1. ZnO(101̄0) (wurtzite), fluorinated, 11.9 F per square nanometre, surface Zn atom (bonded to 2 O and 2 F, and to O of the adsorbate; 2.6 Å below the adsorbate-free surface's top heavy atom) beside reacted hexafluoroacetylacetone (enol) (split into C5HF6O2 (on Zn) and H (on O)), coverage 0.75 per nm²: HSE06 ΔSCF on r2SCAN+rVV10 geometries (remark: its lab check passed, but had no case like this; the surface is metastable, as it has a lower form; its calibration, in a metal, may not carry over; other products may be lower) Zn 2p3/2 BE (vs. E_vac of the adsorbate-free surface, one-point calibration to experiment) 1028.93 eV